When zinc metagermanate in Aem2, #39 is calculated with r2SCAN, the calculated band gap is 3.02 eV. We ran r2SCAN on Rb2Zn2O3 in C2/m and found that its calculated band gap is 2.01 eV.